GGA-PBEsol run on Co3Rh2NiAl6 (Immm) finished: mean nearest-neighbour (NN) distance of cobalt for a coordination number of 8 = 2.500 Å